Simulation summary

We ran HSE on Ir on Ge's site in diamond-cubic Ge [Fd-3m] (charge -1) (remark: rough, as its electronic state depends on the k-points; rough, as an atom is too loosely held to be harmonic; the force constants are rough) and found that its Ir–Ge stretching force constant for the 4 nearest Ge neighbors is 11.1 eV/Å².